Q: What does r2SCAN+rVV10 give for a Fm-3m Pt (100)/I4/mmm Ba₂PbO₄ (001) junction (remark: this method failed a lab check: work of separation)?
A: The work of separation is 1.38 J/m².

Q: What does r2SCAN+rVV10 give for bilayer ZrTeS?
A: The normal stiffness is 52.9 GPa/nm, the shear stiffness is 15.6 GPa/nm and the gap between the layers' outermost nuclei is 3.20 Å.

Q: What does r2SCAN+rVV10 give for Fm-3m Au(111) on P-3m1 PtSe2(0001)?
A: The work of separation is 0.816 J/m², the shortest distance across is 2.71 Å and the contact potential is 0.426 eV.

Task: estimate the r2SCAN+rVV10 with HSE06 band edges result for the As (0001)/ZrS₃ monolayer junction (remark: this method failed a lab check: a barrier's change between two contacts, against spectra).
Answer: electron barrier 0.160 eV and hole barrier 1.86 eV

Task: estimate the r2SCAN+rVV10 result for P63/mmc V2AlC(0001) on P42/mnm Ti2N(110).
Answer: work of separation 3.83 J/m², shortest distance across 2.41 Å and contact potential 1.53 eV

Q: What does r²SCAN give for the Ti–CdSe (0001) interface?
A: The interface energy is -0.971 J/m².

Q: What does r2SCAN+rVV10 give for a Cmce Ga (111)/I-42m Ag₂BaGeS₄ (110) junction?
A: The shortest distance across is 2.36 Å and the interface dipole is 0.262 eV.

Task: estimate the r2SCAN+rVV10 result for a P4₁2₁2 Ti₅Si₄ (100)/R-3m NaHoS₂ (0001) junction (remark: this method failed a lab check: work of separation).
Answer: work of separation 0.804 J/m²

Task: estimate the r2SCAN+rVV10 result for a P4₂/nmc HfO₂ (001)/Fm-3m CaTe (100) junction.
Answer: work of separation 0.742 J/m², shortest distance across 2.25 Å and interface dipole 0.415 eV

Q: What does r²SCAN give for CuHfSiAs (111) in P4/nmm, no. 129?
A: The work function is 4.4 eV.

Task: estimate the r2SCAN with HSE06 band edges result for the GdSi–Si (001) interface, with Ga segregated at the interface (remark: this method failed a lab check: a barrier's change on adding atoms; 4f levels left out).
Answer: electron barrier 0.392 eV and hole barrier 0.727 eV

Q: What does r2SCAN+rVV10 with HSE06 band edges give for P-3m1 CaMg2Sb2(0001) on P-3m1 Mg3Sb2(10-11), fit 2?
A: The valence offset (film less substrate) is -0.290 eV and the conduction offset (film less substrate) is 0.367 eV.